DFT results

When rhenium on the tungsten site in δ-WN (1 in 18) is calculated with DFT (r2SCAN), the substitution energy is 0.72 eV.